Computed values

When BaOSeSr (space group #123) (2 GPa) is calculated with DFT-LDA, the calculated energy band gap is 1.62 eV.
We ran PW91 on N6Nb4TaZr (space group #156) (15 GPa) and found that its calculated energy band gap is 0.00 eV.
When Si0.5Ge0.5 (alloy, amorphous) is measured, the optical gap is 1.45 eV (film, hydrogenated a-Si,Ge:H, about 50 at.% Ge, glow discharge, Tauc plot). We ran r2SCAN meta-GGA on wurtzite GeSi and found that its calculated energy band gap is 0.67 eV.
We ran DFT-LDA on AgCsF2 (space group #166) and found that its calculated energy band gap is 1.76 eV.
As measured, GaInO4Zn (phase not stated) has a band gap of 3.4 eV. When GaInO4Zn (space group #160) is calculated with PBEsol+D3(BJ), the calculated energy band gap is 1.04 eV.
In the lab, unstrained MgO3Ti (geikielite, R-3) shows a band gap of 3.7 eV. We ran PBEsol0 on MgO3Ti (space group #148) (with the lattice vectors of MgSnO3) and found that its calculated energy band gap is 5.72 eV.
We ran HSE06@PBE on a sheet of HfZrS2Se2 (+1% biaxial strain in its plane) and found that its calculated energy band gap is 1.58 eV.
When Se5Te3W4 (space group #6) is calculated with HSEsol, the calculated energy band gap is 1.29 eV.
We ran DFT (PBE) on F6KRbRh (space group #216) (under uniaxial strain of +1.5% in the [001] direction, other dimensions fixed) and found that its calculated energy band gap is 0.00 eV.
We ran WC on PtRu5 (space group #59) and found that its calculated energy band gap is 0.00 eV.
When In4MgO8Zn (space group #216) is calculated with PW91, the calculated energy band gap is 1.66 eV.
When GeSi3Ti2 (space group #13) (+1% (001) biaxial strain) is calculated with DFT-LDA, the calculated energy band gap is 0.00 eV.
We ran DFT (PBE) on Mg2CdPCl3 (space group P4/mmm) (remark: doubtful: the gap is so narrow that the bands may be crossed or inverted) and found that its calculated energy band gap is 0.12 eV.
We ran DFT-LDA on As2Fe2Na (space group #139) and found that its calculated energy band gap is 0.00 eV.
We ran DFT-LDA on GaN6Sc5 (space group #187) (uniaxial strain ∥ [0001]: -1.5%) and found that its calculated energy band gap is 0.85 eV.
When N8Si3Zr3 (space group #44) (with the lattice vectors of Ge3Si3N8) is calculated with HSE06@PBE, the calculated energy band gap is 1.84 eV.
When Cd2MgO6Zn3 (space group #8) (+3.6% biaxial strain in (100), no Poisson relaxation) is calculated with HSE06@PBE, the calculated energy band gap is 2.01 eV.
Experiment gives unstrained Fe5Si3 (P63/mcm) a band gap of 0 eV (metallic, no gap). When Fe5Si3 (space group #193) (-2% (0001) biaxial strain) is calculated with DFT (PBE), the calculated energy band gap is 0.00 eV.
As measured, Ta2O5 (phase not stated) at ambient pressure has a band gap of 4.2 eV (300 K). We ran HSE06@PBE on Ta2O5 (space group Cmmm) (at 5 GPa) and found that its calculated energy band gap is 4.01 eV.
When LuNbO4 (space group Cmmm) (on the lattice of LaNbO4) is calculated with DFT (PBE), the calculated energy band gap is 2.04 eV.
When Hf4N5Nb (space group #139) (+1.2% (100) biaxial strain) is calculated with DFT (PBE), the calculated energy band gap is 0.00 eV.
In the lab, unstrained O3RuSr (Pnma) shows a band gap of 0 eV (a metal, no gap). We ran r2SCAN meta-GGA on O3RuSr (space group #62) (-1.2% (100) biaxial strain) and found that its calculated energy band gap is 0.00 eV.
We ran DFT (PBE) on B2MgO6Zr (space group #148) (-0.75% (0001) biaxial strain) and found that its calculated energy band gap is 4.24 eV.
We ran vdW-DF on CrLi2O2 (space group #164) and found that its calculated energy band gap is 0.00 eV.
When BaO6PbZr2 (space group #25) (+3% (001) biaxial strain) is calculated with HSE06@PBE, the calculated energy band gap is 4.54 eV.
We ran PBE0 on Hf2ZrTiO8 (space group P-4m2) (+2.4% biaxial strain in the (001) plane) and found that its calculated energy band gap is 4.34 eV.
When BCCo2Fe2 (space group #6) (uniaxial strain ∥ [100]: +3%) is calculated with DFT (PBE), the calculated energy band gap is 0.00 eV.
We ran HSE06@PBE on SnGeTe2 (space group R3m) (remark: doubtful) and found that its calculated energy band gap is 0.73 eV.
When LiMg2 (space group #164) (uniaxial strain ∥ [11-20]: +2.25%) is calculated with DFT (PBE), the calculated energy band gap is 0.00 eV.
When CdPbSeTe (space group #156) is calculated with HSE06 hybrid DFT, the calculated energy band gap is 1.21 eV.
When Al3As4In (space group #215) (uniaxial strain ∥ [110]: +0.5%) is calculated with r2SCAN meta-GGA, the calculated energy band gap is 1.85 eV.
When SrTiO3 (cubic perovskite) is measured, the band gap is 3.3 eV (stated as direct at zone centre). We ran HSEsol on SrTiO3 (space group Amm2) and found that its calculated energy band gap is 3.27 eV.